First-principles data

Calculations on Cs2KCrBr6 (Fm-3m, no. 225) with r2SCAN+U+rVV10 yield a net magnetization of 0.00 μB/atom.

With r²SCAN, we obtain for Y2Ga8Al (P4/mmm, no. 123) a DOS at the Fermi level of 0.35 per eV per atom.

With r²SCAN, we obtain for Ti8C4Bi (C2/m, no. 12) a CIE 1976 lightness of 71, an a* (CIELAB colour) of 5, a b* (CIELAB color) of 0.00 and a metric chroma C*ab of 5.

With r²SCAN, we obtain for YSc3Se6 (P2_1/m, no. 11) a dE_g/dP of -63.1 meV/GPa, a computed slope of Eg versus the natural logarithm of volume of 3.58 eV, a computed aV (lowest direct gap) of 3.58 eV and a B of 56.7 GPa.

With r²SCAN, we obtain for Pd8P2Te (C2/m, no. 12) an unscreened Drude plasma energy of 3.48 eV, a smallest eigenvalue of the unscreened plasma frequency tensor of 3.05 eV, an energy of the lowest plasmon mode of 16.73 eV, a plasmonic quality factor −ε1/ε2 at 633 nm of 0.35, a solar absorptivity of the opaque material of 40 % and a luminous transmittance of a 10 nm thick film of 32 %.

Calculations on ZrCo4B4 (P4_2/n, no. 86) with r²SCAN yield an average volume per atom of 9.2 Å³ per atom.

With r2SCAN+U+rVV10, we obtain for Cd3CoCl8 (R-3m, no. 166) a formation enthalpy of -1.27 eV atom⁻¹.

With HSE06, we obtain for HgV2O6 (Pbca) a computed minimum direct energy gap of 3.42 eV, a computed fundamental gap including spin–orbit effects of 3.37 eV and a computed Eg^dir (with SOC) of 3.40 eV.